First-principles data

amorphous InGaZnO4 with 6.9 OH groups/nm², surface O atom (bonded to H and Ga, and to Hf of the adsorbate; 1.0 Å below the adsorbate-free surface's top heavy atom) beside the adsorbed product of the step O-H* + Hf(NMe2)4 → O-Hf(NMe2)3* + HNMe2, surface concentration Γ = 0.86 nm⁻² by r²SCAN+rVV10 (remark: one small patch, and a learned potential made the glass; the surface is metastable, as it has a lower form; the product may have lower forms) -> bond length O-H 0.97 Å, bond length O-Ga 2.04 Å, bond length O-Hf (to the adsorbate) 2.21 Å
α-cristobalite SiO2(101) with 4.9 single silanols per nm², O atom (in CH4GaO; bonded to H and Ga; accepting an H bond from O) of the adsorbed product of the step O-GaMe2* + H2O → O-GaMe(OH)* + CH4 (earlier: GaMe3 binds at O-H and loses Me as CH4), coverage 0.61 per nm² by r²SCAN+rVV10 (remark: the product may have lower forms) -> bond length O-H 0.96 Å, bond length O-Ga 1.82 Å, hydrogen-bond length from H to its acceptor (accepted from O) 1.63 Å, height above the adsorbate-free surface's top heavy atom 1.3 Å
hydroxylated α-Al2O3(0001) (15.3 bridging OH/nm²), surface O atom (bonded to H and 2 Al, and to Al of the adsorbate; donating 2 H bonds to O; 0.1 Å above the adsorbate-free surface's top heavy atom) beside the adsorbed product of the step O-AlMe2* + O3 → O-AlMe(CH2-OOOH)* (earlier: AlMe3 monomer binds at O-H and loses Me as CH4), surface concentration Γ = 0.73 nm⁻² by r²SCAN+rVV10 (remark: the product may have lower forms) -> bond length O-H 0.98 Å, shortest bond length O-Al 1.88 Å, longest bond length O-Al 2.12 Å, bond length O-Al (to the adsorbate) 2.06 Å, shortest hydrogen-bond length from H to its acceptor (donated to O) 1.96 Å
hydroxylated monoclinic HfO2(-111) surface (2.3 terminal OH/nm², 2.3 bridging OH/nm²), surface O atom (bonded to H and Hf, and to Al of the adsorbate; accepting an H bond from O; level with the adsorbate-free surface's top heavy atom) beside intact adsorbed AlMe3, surface concentration Γ = 0.76 nm⁻² by r²SCAN+rVV10 -> bond length O-H 0.96 Å, bond length O-Hf 2.13 Å, bond length O-Al (to the adsorbate) 1.89 Å, hydrogen-bond length from H to its acceptor (accepted from O) 2.18 Å
Si(100)-2×1 surface saturated with H–Si–Si–OH dimers, all oriented the same way within a row, surface O atom (bonded to H and Si, and to Al of the adsorbate; donating an H bond to O; level with the adsorbate-free surface's top heavy atom) beside intact adsorbed AlMe2(OiPr), surface concentration Γ = 0.85 nm⁻² by r²SCAN+rVV10 -> bond length O-H 0.98 Å, bond length O-Si 1.73 Å, bond length O-Al (to the adsorbate) 1.94 Å, hydrogen-bond length from H to its acceptor (donated to O) 2.04 Å
hydroxylated monoclinic ZrO2(-111), with 4.5 bridging OH per nm², surface O atom (bonded to 2 H and Zr; donating an H bond to O; 0.9 Å above the adsorbate-free surface's top heavy atom) beside reacted MeSO3H (split into CH3O3S (on Zr) and H (on O)), coverage 0.75 per nm² by r²SCAN+rVV10 (remark: other products may be lower) -> bond length O-H 0.97 Å, bond length O-Zr 2.36 Å, hydrogen-bond length from H to its acceptor (donated to O) 1.96 Å